Calculated properties

Within HSE06-D3(BJ)//r2SCAN+rVV10, the etch step (*Si)2(*SiF)Si• + NF3(g) → (*Si)2(*SiF)SiF + NF2(g) (the dangling bond taking F from NF3) on Si(100)-(2×1):F with one F per dimer atom (1.18 nm² cell) (remark: its k-points omit Γ, so the gap may be too wide) is found to have a lowest unoccupied level of the slab (after the step, with any gaseous product gone, relative to vacuum) of -5.26 eV.